Calculated properties

1. InCu<sub>3</sub>Ag in P-1, triclinic: PET-OMat-S (machine-learned potential) volume 15.3 Å³ per atom
2. V6TeSe in P3: MACE-MPA-0 (machine-learned potential) volume 13.9 Å³ per atom
3. NaCl-type tin monophosphide: MS-B86bl density of states within about 0.2 eV of the Fermi level 0.317 states/eV per atom, mean Fermi velocity 14.02 10⁵ m/s
4. Ga<sub>2</sub>SeTe<sub>2</sub> in Imm2, orthorhombic: r²SCAN volume 30.2 Å³ per atom
5. GaAg<sub>3</sub>Ca<sub>2</sub> in R-3m, rhombohedral: r²SCAN elastic constant C33 92.13 GPa, elastic constant C44 17.94 GPa, Poisson's ratio (Hill average) 0.324, longitudinal speed of sound in a polycrystal 3.905 km/s, transverse speed of sound in a polycrystal 1.993 km/s, elastic Debye temperature 239.4 K
6. C<sub>4</sub>H<sub>9</sub>Cl<sub>2</sub>F<sub>3</sub>O<sub>3</sub>PTeSb in P2<sub>1</sub>/c, monoclinic: rVV10 (remark: without LO-TO splitting) highest zone-center phonon 3081 cm⁻¹
7. LiAsO<sub>2</sub> (lithium metaarsenite) in P2<sub>1</sub>/m, monoclinic: TM electron effective mass 0.89 electron masses
8. C<sub>2</sub>H<sub>12</sub>F<sub>6</sub>N<sub>6</sub>Ti in C2/m, monoclinic, under biaxial strain of -1.2% in the (001) plane: r2SCAN+D3(BJ) calculated smallest direct gap 3.128 eV